NaAlF4 (space group No. 14); r2SCAN meta-GGA; calculated lowest direct bandgap: 7.99 eV
Sc(BF4)3 (space group No. 176); HSE06 hybrid DFT; calculated lowest direct bandgap: 7.88 eV; calculated Eg (with SOC): 7.84 eV